Computed values

SrIn2PbCl6 (R3, No. 146) by HSE06 hybrid DFT => calculated Eg 4.29 eV